First-principles data

| crystal | symmetry | theory | volume dependence of the magnetic moment, ∂ln m/∂ln V | bulk modulus B [GPa] |
|---|---|---|---|---|
| Gd3Pd2 | P21/c | r2SCAN meta-GGA | 0.10 | 71.3 |